First-principles data

Task: estimate the PBEsol result for NbCrHfN<sub>3</sub> [Imm2] (at a pressure of 16 GPa).
Answer: density of electronic states g(E) within roughly 0.2 eV on either side of the Fermi level 0.418 states/eV per atom, spin polarization near the Fermi level 0.92 % and highest spin moment of any atom 1.966 Bohr magnetons

Q: What does PBEsol give for ordered WGe<sub>0.5</sub>Si<sub>1.5</sub> [Amm2] ((001)-plane biaxial strain: -1.5%)?
A: The density of electronic states g(E) within roughly 0.2 eV on either side of the Fermi level is 0.127 states/eV per atom, the energy difference ΔE with respect to the unstrained lattice is 10.28 meV/atom and the avg. in-plane stress (+ = tension) is -8.021 GPa.

Q: What does PBEsol give for TiNbAlC [P-3m1] (+2.4% uniaxial strain along [1-100], other dimensions held) (remark: doubtful: the k-mesh, or the interpolation on it, may be too coarse)?
A: The density of electronic states g(E) within roughly 0.2 eV on either side of the Fermi level is 0.314 states/eV per atom.

Task: estimate the revTPSS result for Ag<sub>2</sub>PtH<sub>2</sub> [Immm].
Answer: density of electronic states g(E) within roughly 0.2 eV on either side of the Fermi level 0.134 states/eV per atom

Q: What does SCAN give for ordered Ta<sub>0.5</sub>Nb<sub>0.5</sub>Re [C2/m]?
A: The density of electronic states g(E) within roughly 0.2 eV on either side of the Fermi level is 0.509 states/eV per atom and the average band velocity magnitude at E<sub>F</sub> is 6.736 10⁵ m/s.

Task: estimate the PBE+D3(BJ) result for MnSnH3 [Cmcm].
Answer: density of electronic states g(E) within roughly 0.2 eV on either side of the Fermi level 0.248 states/eV per atom

Task: estimate the PBEsol result for ordered SnZnS<sub>1.5</sub>Se<sub>0.5</sub> [P3m1] (fixed Hg<sub>2</sub>Zn<sub>2</sub>S<sub>3</sub>Se cell).
Answer: density of electronic states g(E) within roughly 0.2 eV on either side of the Fermi level 0.103 states/eV per atom

Task: estimate the PBE+D3(BJ) result for InPb<sub>2</sub> [I4/mmm].
Answer: density of electronic states g(E) within roughly 0.2 eV on either side of the Fermi level 0.535 states/eV per atom, average band velocity magnitude at E<sub>F</sub> 12.30 10⁵ m/s, c<sub>11</sub> 37.87 GPa, c<sub>12</sub> 45.02 GPa, c<sub>13</sub> 38.78 GPa and c<sub>33</sub> 61.46 GPa

Task: estimate the PBE result for a sheet of Fe2PCl (+1% uniaxial strain along a shortest lattice vector).
Answer: density of electronic states g(E) within roughly 0.2 eV on either side of the Fermi level 0.569 states/eV per atom, spin polarization near the Fermi level -4.17 %, highest spin moment of any atom 2.575 Bohr magnetons, energy difference ΔE with respect to the unstrained lattice 0.030 meV/atom and uniaxial stress (tension positive) -0.017 N/m

Task: estimate the PBE result for AlCd<sub>3</sub>Ni<sub>3</sub>As [Pmm2] (at a pressure of 7.5 GPa).
Answer: density of electronic states g(E) within roughly 0.2 eV on either side of the Fermi level 0.348 states/eV per atom

Q: What does r2SCAN give for MoWN2 [P-6m2] (+0.8% biaxial strain in the (10-10) plane)?
A: The density of electronic states g(E) within roughly 0.2 eV on either side of the Fermi level is 0.531 states/eV per atom.

Q: What does r2SCAN give for CaVO3 [Pm-3m] (on the lattice of CaSnO3)?
A: The density of electronic states g(E) within roughly 0.2 eV on either side of the Fermi level is 0.357 states/eV per atom, the spin polarization near the Fermi level is 100 % and the highest spin moment of any atom is 1.091 Bohr magnetons.

Q: What does PBE+D3(BJ) give for HfSeTe [P3m1]?
A: The density of electronic states g(E) within roughly 0.2 eV on either side of the Fermi level is 0.221 states/eV per atom and the average band velocity magnitude at E<sub>F</sub> is 4.167 10⁵ m/s.

Task: estimate the PBE result for AlBaGe [P-6m2] ((0001)-plane biaxial strain: +0.75%).
Answer: density of electronic states g(E) within roughly 0.2 eV on either side of the Fermi level 0.552 states/eV per atom, average band velocity magnitude at E<sub>F</sub> 4.566 10⁵ m/s, energy difference ΔE with respect to the unstrained lattice 1.080 meV/atom and avg. in-plane stress (+ = tension) 0.823 GPa

Task: estimate the r2SCAN result for Pt2BeAg [Fm-3m] (remark: doubtful).
Answer: density of electronic states g(E) within roughly 0.2 eV on either side of the Fermi level 0.163 states/eV per atom

Task: estimate the PBEsol result for MoTiHf<sub>2</sub>N<sub>4</sub> [P4mm] (at a pressure of 6 GPa).
Answer: density of electronic states g(E) within roughly 0.2 eV on either side of the Fermi level 0.469 states/eV per atom